## RuCl2(CO)* fragmentation step giving RuCl2* + CO* on an Ru(0001) slab
RPBE//rev-vdW-DF2 results
activation energy from the adsorbed reactant: 0.00 eV

## the reaction Mo((CH3)3CN)2(N(CH3)2)2* → Mo((CH3)3CN)2(N(CH3)2)* + N(CH3)2* on Mo(110) precovered with 9.1 H per nm², 1.75 nm² cell
r2SCAN+rVV10//rev-vdW-DF2 results
remark: the same calculation in rev-vdW-DF2 missed its lab check on clean surfaces' barriers
activation energy from the adsorbed reactant: 0.72 eV
TS energy vs. gas-phase reactant: -4.08 eV
coverage-induced shift of the transition-state energy from its clean-surface value, both relative to the gas phase: 0.46 eV